Sc3IrRh2Sn3 intermetallic (P-62m), (10-10) slab, thickness t = 6.4 Å
functional: GGA-PBEsol
surface energy per unit area: 1.60 J m⁻²

RbLiWO4 (I-4), (100) surface, 11.5 Å film
functional: MACE-MPA-0 (machine-learned potential)
surface energy per unit area: 0.30 J m⁻²

Ni5Ga4Al intermetallic (P4/mmm), (101) slab, thickness t = 8.5 Å
functional: r²SCAN+rVV10
surface energy per unit area: 2.33 J m⁻²

IrRhNi2Al4 intermetallic (P4/mmm), (110) slab, thickness t = 10.4 Å
functional: N12
remark: doubtful: it includes the strain energy of another functional's geometry
surface energy per unit area: 2.00 J m⁻²

thallium hafnium selenide (Tl2HfSe3) (P21/m), (010) slab, thickness t = 5.9 Å
functional: GGA-PBEsol
surface energy per unit area: 0.44 J m⁻²

LuVO4 (P2/c), (001) surface, 7.6 Å film
functional: r²SCAN
remark: doubtful: it includes the strain energy of another functional's geometry
surface energy per unit area: 0.59 J m⁻²

lithium calcium bromide (Li2CaBr4) (C2/m), (110) slab, thickness t = 12.1 Å
functional: GGA-PBEsol
surface energy per unit area: 0.23 J m⁻²

Ti4Co (I4/m), (100) surface, 7.0 Å film
functional: GGA-PBEsol
surface energy per unit area: 2.20 J m⁻²

TaW4 intermetallic (I4/m), (100) slab, thickness t = 7.1 Å
functional: GGA-PBEsol
surface energy per unit area: 3.91 J m⁻²

barium palladium sulfide (BaPdS2) (Cmcm), (110) slab, thickness t = 17.0 Å
functional: r²SCAN+rVV10
remark: doubtful: it includes the strain energy of another functional's geometry
surface energy per unit area: 0.52 J m⁻²

rubidium lithium bismuth chloride (RbLi2BiCl6) (R-3), (11-20) slab, thickness t = 9.9 Å
functional: HISS
remark: doubtful: it includes the strain energy of another functional's geometry
surface energy per unit area: 0.17 J m⁻²

Sc2SbSe (P-6m2), (11-20) slab, thickness t = 9.8 Å
functional: r²SCAN
surface energy per unit area: 0.96 J m⁻²